DFT results

When Zr3Ga2N2 (space group P-3m1) is calculated with DFT (r2SCAN), the enthalpy of formation is -1.23 eV atom⁻¹.